Simulation summary

According to DFT-LDA, BaSiF6 in No. 166 has a lowest zone-center optical phonon frequency (negative if imaginary) of -36.19 cm⁻¹.

At the rVV10 level, HfIn3N4 (hafnium indium nitride) in No. 221 (under biaxial strain of +1.6% in the (110) plane, other dimensions fixed) shows a N(E) within ~0.2 eV of EF of 0.280 states/eV per atom, an E_strain of 6.904 meV/atom and an average in-plane stress (tensile positive) of 5.351 GPa.

According to GGA-PBEsol, GaAl2N3 (gallium aluminum nitride) in No. 164 (ε = +2% along [11-20], all other strain components zero) has an E_strain of 5.556 meV/atom and a uniaxial stress σ (positive in tension) of 10.58 GPa.

At the HSE level, V2IrC in R3m shows a computed Eg of 0.0 eV.

According to PBEsol+DMFT, CoB (cobalt boride) in No. 63 has a maximum PM-phase persistent d-shell moment of 0.106 Bohr magnetons, a max. d-shell μ_inst of 1.411 Bohr magnetons and an effective mass enhancement of 1.311.

According to GGA-PBEsol, Cs2Na2Mg4As3P in I4mm has an isotropic aggregate VP of 3.382 km/s, a transverse elastic wave velocity in the polycrystal of 1.904 km/s and a Debye temperature from elastic constants of 208.2 K.

At the GGA-PBEsol level, HfTiVN3 (hafnium titanium vanadium nitride) in No. 156 shows a cell volume per atom of 10 A^3/atom.

At the PET-OMat-S (machine-learned potential) level, ordered Hf0.5Ti1.5C in No. 6 shows a lowest zone-center optical phonon frequency (negative if imaginary) of 159.2 cm⁻¹.